We ran r²SCAN-D4//PBE0-D3(BJ) on the gas-phase reaction HfH3 → HfH2 + H (remark: not checked against measurements) and found that its bond dissociation energy at 298 K (as an enthalpy) is 314.1 kJ/mol.
When the reaction COH* → OH* + C* on Si-terminated tetragonal MoSi2(112) is calculated with rev-vdW-DF2 (remark: this method missed its lab check), the activation energy from the adsorbed reactant is 1.07 eV.
When wurtzite-phase Al0.75Sc0.25N in which 4.17% of the anions are replaced by carbon and 4.17% by oxygen (zero pressure, one Al36Sc12C2N44O2 SQS, single-domain state) is calculated with r²SCAN+rVV10, the clamped-ion piezoelectric stress constant e33 is -0.46 C/m², the ionic contribution to the piezoelectric coefficient e33 is 2.96 C/m² and the elastic constant C33 without internal-strain relaxation is 379 GPa.
We ran DLPNO-CCSD(T)/CBS//B3LYP-D4 plus ωB97M-V/SMD solvation on Si-O bond cleavage in SiH3-OH by HF2⁻ in aqueous solution (3 additional explicit water molecules, 1 M etchant, associative mechanism) (remark: this method missed its lab check; no saddle was found, so a constrained structure stands in for it) and found that its TS3 free energy vs. free reactants (Si-O bond rupture, 25 °C) is 26.1 kJ/mol.
When a free-standing (011) slab of polar orthorhombic (Pca21) ZrO2 with 8 cation layers ([001] polar axis, adsorbate-free, equilibrium in-plane lattice, areas and face polarity taken before relaxation) is calculated with r²SCAN+rVV10 (remark: not checked against measurements; the film left that phase as it relaxed, and what it became depends on the search), the lower principal in-plane strain from the bulk's lattice (positive if tensile) is -5.16 %, the higher principal in-plane strain from the bulk's lattice (positive if tensile) is 2.67 % and the energy gained by relaxing the in-plane lattice is 87.8 meV per cation.
We ran B2GP-PLYP-D3(BJ)//ωB97X-D3(BJ) on the production of OH⁻ plus TiF(OH)2 by dissociative attachment of a free electron to vapor-phase TiF(OH)3 (remark: not checked against measurements) and found that its thermodynamic threshold energy at 0 K is 2.80 eV.
When a surface Si atom (bonded to Si and 2 Ge, and to O of the adsorbate; 0.1 Å below the adsorbate-free surface's top heavy atom) beside reacted CF3COOH (turned into C2H2F3O2 (with H from the slab, on Si)) on Si0.5Ge0.5(100)-(2×1), with one H on each dimer atom (coverage 0.82 per nm²) is calculated with r²SCAN on r²SCAN+rVV10 geometries (remark: one random arrangement of the alloy; other products may be lower), the initial-state Bader charge of Si (no core hole) is 1.01 e and the atoms-in-molecules (AIM) charge on Si with the core vacancy present and its charge counted is 0.16 e.
When an O atom (bonded to 1 In, 2 Ga and 1 Zn; 2.94 Å from the defect) at an O vacancy holding one H (charge -1; as H on metal; the missing O was bonded to 2 In, 1 Ga and 1 Zn; nearest metals Ga at 1.9 Å, Zn at 1.9 Å, In at 2.1 Å, In at 2.3 Å and In at 3.7 Å) in amorphous mixed oxide of indium, gallium and zinc in the atomic proportions 3:1:2 is calculated with r2SCAN meta-GGA (remark: such values missed their lab check; a learned potential made the glass; metals trap two of the electrons, and in HSE06 such forms are almost never as stable as charge +1; the sign means little, as η is near 1), the electric quadrupole coupling constant C_Q of the O-17 nucleus is -2.38 MHz and the ηQ is 0.90.
We ran HSE06 hybrid DFT on interstitial H in amorphous InGaZnO4 of low density (5.24 g/cm³) (168-atom sample no. 7, Fermi level at the conduction band minimum, against ½H2) (remark: a learned potential made the glass; not checked against measurements; includes a lasting rearrangement of the glass) and found that its lowest formation energy over all sites for a hydroxyl next to two trapped electrons at charge -1 is -0.87 eV.
When an O atom (bonded to 4 In; 3.02 Å from the defect) at an O vacancy holding one H (charge -1; as H on metal; the missing O was bonded to 1 In and 3 Zn; nearest metals In at 1.9 Å, Zn at 1.9 Å, Zn at 2.3 Å, Zn at 2.4 Å and Zn at 3.6 Å) in amorphous indium-zinc oxide (1:2 In:Zn) is calculated with r2SCAN meta-GGA (remark: such values missed their lab check; a learned potential made the glass; it may ionize in a larger cell; metals trap two of the electrons, and in HSE06 such forms are almost never as stable as charge +1), the electric quadrupole coupling constant C_Q of the O-17 nucleus is 1.84 MHz and the ηQ is 0.59.
We ran PBE0-D3(BJ)//ωB97X-D3(BJ) on the insertion channel of the gas-phase SiF2 + SiCl4 reaction leading to SiCl3SiClF2 (remark: the same calculation in ωB97M-V missed its lab check on activation energies) and found that its enthalpy of activation at 298 K (singlet pathway, from separated reactants) is 50.2 kJ/mol.
When In-Ga-Zn-O in the amorphous phase, cation composition In:Ga:Zn = 2:3:1 is calculated with HSE06 hybrid DFT (remark: a learned potential made the glass), the In character of the lowest unoccupied state is 23 %, the Ga character of the lowest unoccupied state is 18 %, the Zn character of the lowest unoccupied state is 7 % and the O character of the lowest unoccupied state is 52 %.
When HfCl4 adsorbed on AlN(0001), with OH on three in four of the top Al atoms and H2O on the rest (coverage 1.00 per nm², reacted: split into HfCl3 (on O) and Cl (unbound), 1 Hf-Cl bond opened) is calculated with ωB97M-V//r²SCAN+rVV10 (remark: not checked against measurements; the slab has an unscreened polarization field; the surface is metastable, as it has a lower form; other products may be lower), the adsorption energy with surface reaction, referenced to the gas-phase molecule (exothermic negative) is -2.46 eV.
When Bi_ad on free-standing ML h-BN is calculated with rev-vdW-DF2 (remark: the conduction band edge is a weakly bound state; such values missed their lab check), the (+1/0) level's depth below the conduction band minimum is 4.27 eV and the (0/-1) level's depth below the conduction band minimum is 0.40 eV.
When a C atom (bonded to 3 H and C; one of 6 alike) of gaseous bis(tert-butylimido)bis(dimethylamido)tungsten (W(NtBu)2(NMe2)2) (gas phase, single molecule) is calculated with r²SCAN+rVV10, the r(C-H) is 1.09 angstrom and the bonded C–C distance is 1.53 angstrom.
When N,N-dimethylaniline adsorbed on a-SiO2 slab with 4.1 surface OH per nm² (1.45 nm² supercell) is calculated with transition-state theory on optB88-vdW//r²SCAN+rVV10 (remark: not checked against measurements; one patch of a glass that a learned potential made; the slab has a lower form), the activation energy of non-dissociative desorption at 250 °C (Arrhenius) is 1.21 eV, the log10 of the rate coefficient for molecular desorption in s⁻¹ at 150 °C is 3.2, the log10 of the rate coefficient for molecular desorption in s⁻¹ at 250 °C is 6.0, the log10 of the rate coefficient for molecular desorption in s⁻¹ at 350 °C is 7.8 and the log10 of the rate coefficient for molecular desorption in s⁻¹ at 450 °C is 9.1.
We ran transition-state theory on rev-vdW-DF2//r²SCAN+rVV10 on Si3H8 adsorbed on a-Si3N4 with 4.3 NH2/nm² and 4.3 NH/nm² (1.16 nm² supercell) (remark: not checked against measurements; one patch of a glass that a learned potential made; the slab has a lower form) and found that its log10 of the rate coefficient for molecular desorption in s⁻¹ at 150 °C is 12.1.
We ran r²SCAN+rVV10//rev-vdW-DF2 on formation of cyclo[C(CH2CH3)(O)CCCHCH]* and H* from cyclo[C(CH2CH3)(O)CHCCHCH]* on the Rh(211) facet (remark: the same calculation in rev-vdW-DF2 missed its lab check; the slab's lower magnetic state isn't used) and found that its activation energy from the adsorbed reactant is 0.54 eV.
When the reaction Sn(NMe2)* + F* + HNMe2(g) → Sn(NMe2)2* + HF(g) at a top Sn atom (originally bonded to 6 F) on SnF4(001) (1.65 nm² cell) is calculated with rev-vdW-DF2//r²SCAN+rVV10 (remark: not checked against measurements; a state may be metastable), the reaction energy ΔE for taking up the ligand is 0.31 eV.
We ran DD-RSH-CAM on ruthenium incorporated on the molybdenum sublattice (RuMo) in molybdenite (MoS2) [P6_3/mmc, hexagonal] and found that its zero-phonon energy for electron capture at a centre of charge +1 is 1.12 eV, its relaxation energy E_rel (electron capture, initial charge +1) is 0.19 eV, its mean phonon energy Eph for capture of an electron by the +1 charge state is 23 meV, its lower bound on the electron–phonon coupling strength (Huang–Rhys S) for electron capture at defect charge +1 is 8.3, its classical electron capture barrier ΔEb (initial charge +1) is 1.12 eV and its free-to-bound emission peak (radiative electron capture, initial q = +1) is 0.93 eV.
When the gas-phase fragmentation pathway [ScF]⁻ → [F]⁻ + Sc is calculated with ωB97M-V//ωB97X-D3(BJ) (remark: not checked against measurements), the dissociation energy at 0 K is 3.58 eV.
When one impact of a neutral 15 eV Ar atom on bare (100) face of Si with tilted dimers in p(2×2) periodicity (incident along the normal, aimed at a point 0.1 Å from the middle of the widest gap between the top atoms, on a line that passes 2.00 Å from Si 1.4 Å below the top and 0.10 Å from Si 2.7 Å below the top, slab at 0 K, depths below the host's highest atom, negative above it) is calculated with r²SCAN molecular dynamics (remark: one trajectory, not a mean), the kinetic energy of the impinging particle at a simulation time of 1.3 fs is 15.03 eV, the kinetic energy of the impinging particle at a simulation time of 8.9 fs is 14.98 eV, the kinetic energy of the impinging particle at a simulation time of 16.6 fs is 14.70 eV, the kinetic energy of the impinging particle at a simulation time of 24.4 fs is 13.59 eV, the kinetic energy of the impinging particle at a simulation time of 32.8 fs is 10.21 eV and the kinetic energy of the impinging particle at a simulation time of 46.5 fs is 2.66 eV.
We ran DFT-LDA on a superlattice of alternating (001) layers of rock-salt MgO and BeO (7 and 1 cation planes in turn, stress-free, space group Pmc21, pseudocubic axes a ≤ b) (remark: not checked against measurements; functionals give different space groups) and found that its mean Mg polar displacement along the a axis is 0.000 angstrom, its average polar displacement of Mg along b is 0.038 angstrom, its average Mg polar off-centering along c is 0.000 angstrom and its ionic polarisation (point-charge model, formal valences) is 13.1 μC/cm2.
When Ga on In's site in free-standing monolayer InSe is calculated with r²SCAN+rVV10 (remark: such values missed their lab check), the (+1/0) level relative to the valence band maximum is -0.26 eV, the (+1/0) level's depth below the conduction band minimum is 2.33 eV and the vacuum-referenced (+1/0) charge transition level is -6.53 eV.